Formula & Symmetry & Theory & Im ε$_{inter}$ at ħω = 3 eV & Im ε$_{inter}$ at ħω = 5 eV \\
\hline
tetragonal FeNi$_6$Ag & P4/mmm, No. 123 & r2SCAN meta-GGA & 10 & 5.0 \\
rutile-type OsO$_2$ & - & r2SCAN meta-GGA & 0.21 & 6.1 \\
cubic TiZn$_2$ & Fd-3m, No. 227 & r2SCAN meta-GGA & 11 & 15 \\
CaLaGa4 & Immm & r2SCAN meta-GGA & 14 & 8.6 \\